Crystal	Space group	Case	Method	Remark	Result
AlTe2	P-3m1	(11-22) surface	rev-vdW-DF2	perhaps lowered by a distortion	surface energy 0.3 J/m2
TlTa8W6Si14N35	P-6	-	r2SCAN	without spin-orbit coupling	calculated band gap 0.0 eV
NaS₃Tl	P-1	-	r²SCAN+rVV10	-	calculated least direct gap 1.39 eV
Cs2La2Te3	R-3m	-	vdW-DF-cx	-	volume 46 Å³/atom
As₃GaGeZn	C222₁	-	r²SCAN+rVV10	-	net moment 0.0 μB/atom
AsNa₄Nb₂O₁₂Sb	C2	-	r2SCAN	-	density 4.19 g/cm³; energy above competing phases 98 meV/atom; cohesive energy 4.97 eV/atom
Pd₄Sb₃Sn	Imm2	(001) surface	r2SCAN	-	surface energy 0.8 J/m2
Li2MnTe2	R3m	-	r2SCAN	-	calculated least direct gap 1.73 eV
Si4TeSe7	P2	(100) surface	r2SCAN	-	ionization energy 5.6 eV
Al₅Ga₃O₁₆Zn₄	P2	-	HSE06	-	net moment 0.0 μB/atom
O₂₄P₆Sn₅	R3	-	r2SCAN	-	bulk modulus 64 GPa
Fe5Co2Pd5	P4/mmm	-	r2SCAN	-	density 9.73 g/cm³; energy above competing phases 43 meV/atom; cohesive energy 4.58 eV/atom; states at Fermi level 0.51 per eV per atom
CuH₂O₈S₂	P2₁/c	(11-2) surface	r²SCAN+U+rVV10	-	ionization energy 8.3 eV
BrK₂	P6₃/mmc	-	r2SCAN	-	bulk modulus 7 GPa
Ag₃TaTe₄	P-43m	elements: metals	r2SCAN	another defect is cheaper	energy of the cheapest swap of two unlike atoms 2.65 eV
Cd6Si2As5Cl5	C2	-	r²SCAN+rVV10	-	volume 25 Å³/atom